DFT results

BiCoNb3 (space group P21/m) by r2SCAN -> mean Bi–neighbor distance (9 nearest neighbors) 3.007 Å
BiSbY2Zr2 (space group Cmcm) by r2SCAN -> mean Bi–neighbor distance (9 nearest neighbors) 3.133 Å